amorphous InGaZnO4 of low density (5.53 g/cm³), O atom (bonded to 1 In, 2 Ga and 1 Zn; to 1 In and 2 Ga without the defect; 3.38 Å from the defect) at an O vacancy holding two H (charge +2; as one H on metal and a hydroxyl; the missing O was bonded to 1 Ga and 2 Zn; nearest metals Ga at 2.1 Å, Zn at 2.2 Å, Zn at 2.5 Å, Zn at 3.3 Å and Ga at 3.9 Å) | r²SCAN (remark: such values missed their lab check; a learned potential made the glass) | ¹⁷O quadrupolar coupling constant C_Q: -2.62 MHz | asymmetry ηQ of the quadrupole coupling tensor: 0.84